According to r²SCAN, the (010) surface of ZrInSb2 (Amm2) (7.9 Å thick) has a mean nearest-neighbour (NN) spacing of 2.926 Å, a film thickness t from the outermost nuclear positions of 6.664 Å and a shortest interatomic distance of 2.866 Å.

At the GGA-PBEsol level, a (110) thin film of Li2CdSb (around 7 angstroms thick, outermost cadmium swapped out for thallium) shows a mean nearest-neighbour (NN) spacing of 2.860 Å, a geometric thickness (center to center of the outermost atoms) of 5.418 Å and a substituent–host NN distance in the slab of 2.988 Å.

At the r²SCAN level, the (110) surface of CoPd3 (P4/mmm) (7.6 Å thick) shows a mean nearest-neighbour (NN) spacing of 2.588 Å, a film thickness t from the outermost nuclear positions of 5.799 Å and a shortest interatomic distance of 2.513 Å.

According to GGA-PBEsol, the (11-20) surface of TaAlN2 (P3m1) (9.3 Å film) has a mean nearest-neighbour (NN) spacing of 1.892 Å, a film thickness t from the outermost nuclear positions of 7.949 Å and a shortest interatomic distance of 1.819 Å.

At the r²SCAN level, the (100) surface of NbW2 (Cmmm) (9.5 Å thick) shows a mean nearest-neighbour (NN) spacing of 2.632 Å, a film thickness t from the outermost nuclear positions of 8.025 Å and a shortest interatomic distance of 2.445 Å.

According to r²SCAN, the (010) surface of Rh5Si3 (Pbam) (5.1 Å thick) has a mean nearest-neighbour (NN) spacing of 2.353 Å, a film thickness t from the outermost nuclear positions of 4.214 Å and a shortest interatomic distance of 2.292 Å.

According to r²SCAN, the (110) surface of MgAgSn (F-43m) (9.1 Å thick) has a mean nearest-neighbour (NN) spacing of 2.771 Å, a film thickness t from the outermost nuclear positions of 7.141 Å and a shortest interatomic distance of 2.729 Å.

According to HSE, the (100) surface of BeCdSe2 (Pmn21) (9.7 Å film) has a mean nearest-neighbour (NN) spacing of 2.304 Å, a film thickness t from the outermost nuclear positions of 8.549 Å and a shortest interatomic distance of 2.157 Å.

According to r²SCAN, the (110) surface of ScZrRuCo (F-43m) (8.9 Å thick) has a mean nearest-neighbour (NN) spacing of 2.646 Å, a film thickness t from the outermost nuclear positions of 6.973 Å and a shortest interatomic distance of 2.554 Å.

At the r²SCAN level, the (100) surface of Ag3Sn (I4/mmm) (8.4 Å film) shows a mean nearest-neighbour (NN) spacing of 2.897 Å, a film thickness t from the outermost nuclear positions of 6.731 Å and a shortest interatomic distance of 2.874 Å.

According to r²SCAN, the (110) surface of Zr5TiZn4 (P4/mmm) (6.9 Å thick) has a mean nearest-neighbour (NN) spacing of 2.817 Å, a film thickness t from the outermost nuclear positions of 4.815 Å and a shortest interatomic distance of 2.750 Å.

At the r²SCAN level, the (100) surface of In4AlAs2Sb3 (Imm2) (6.6 Å film) shows a mean nearest-neighbour (NN) spacing of 2.686 Å, a film thickness t from the outermost nuclear positions of 5.197 Å and a shortest interatomic distance of 2.446 Å.

According to r²SCAN+D3(BJ), an isolated sheet of V2Sn2S5Se3 (Cm) (1L nanosheet) has a mean nearest-neighbour (NN) spacing of 2.454 Å, a geometric thickness (center to center of the outermost atoms) of 2.970 Å, a length of lattice vector a of 3.506 Å and a b lattice parameter of 12.71 Å.

At the GGA-PBEsol level, a (100) thin film of YNiSiN (slab thickness of about 7 Å, indexed in the ordered cell, Ni atoms nearest the surface replaced with Cu) shows a mean nearest-neighbour (NN) spacing of 2.010 Å, a geometric thickness (center to center of the outermost atoms) of 5.748 Å and a substituent–host NN distance in the slab of 2.265 Å.

At the GGA-PBEsol level, the (0001) surface of VCo2Ni (R-3m) (17.9 Å film) (remark: doubtful) shows a mean nearest-neighbour (NN) spacing of 2.397 Å, a film thickness t from the outermost nuclear positions of 15.94 Å and a shortest interatomic distance of 2.356 Å.

According to r²SCAN, the (010) surface of Mo3GeSi5 (Imm2) (9.6 Å thick) has a mean nearest-neighbour (NN) spacing of 2.558 Å, a film thickness t from the outermost nuclear positions of 8.012 Å and a shortest interatomic distance of 2.503 Å.

According to r²SCAN, the (110) surface of Cd2OSe (Cmc21) (3.6 Å thick) has a mean nearest-neighbour (NN) spacing of 2.207 Å, a film thickness t from the outermost nuclear positions of 3.143 Å and a shortest interatomic distance of 2.089 Å.

At the GGA-PBEsol level, the (100) surface of Na2Fe2OSe2 (I4/mmm) (6.0 Å thick) shows a mean nearest-neighbour (NN) spacing of 2.302 Å, a film thickness t from the outermost nuclear positions of 4.163 Å and a shortest interatomic distance of 1.944 Å.

At the r²SCAN level, the (11-20) surface of SrMgPd4Sn2 (R-3m) (11.3 Å thick) shows a mean nearest-neighbour (NN) spacing of 2.703 Å, a film thickness t from the outermost nuclear positions of 9.212 Å and a shortest interatomic distance of 2.533 Å.

According to r²SCAN, the (001) surface of Hf5Bi4 (I4/m) (7.6 Å thick) has a mean nearest-neighbour (NN) spacing of 2.941 Å, a film thickness t from the outermost nuclear positions of 6.564 Å and a shortest interatomic distance of 2.914 Å.

At the r²SCAN level, the (10-10) surface of Mg3Ir2RhIn3 (P-62m) (6.6 Å thick) shows a mean nearest-neighbour (NN) spacing of 2.675 Å, a film thickness t from the outermost nuclear positions of 5.129 Å and a shortest interatomic distance of 2.646 Å.

At the r²SCAN level, the (100) surface of Zr4Ag3 (I4/mmm) (6.7 Å thick) shows a mean nearest-neighbour (NN) spacing of 2.915 Å, a film thickness t from the outermost nuclear positions of 5.391 Å and a shortest interatomic distance of 2.871 Å.

At the HSE level, the (11-20) surface of MgCN2 (R-3m) (6.5 Å film) shows a mean nearest-neighbour (NN) spacing of 1.435 Å, a film thickness t from the outermost nuclear positions of 5.033 Å and a shortest interatomic distance of 1.216 Å.

At the r²SCAN level, the (010) surface of Bi3AsSe2 (C2/c) (13.8 Å thick) shows a mean nearest-neighbour (NN) spacing of 2.793 Å, a film thickness t from the outermost nuclear positions of 12.25 Å and a shortest interatomic distance of 2.732 Å.